Simulation summary

Crystal	System	Method	Remark	ΔW_sep per solute atom (Rice-Wang), as-cleaved solute site, negative for embrittlement [eV]	Work of separation with solute minus that without, per area (solute not moved to another surface site after cleavage) [J/m²]
In segregated at the Σ9 (114)[1-10] symmetric tilt grain boundary in bcc Mo	solute coverage of one atom per 0.84 nm²	r2SCAN	only its sign was checked against measurements	-1.06	-0.20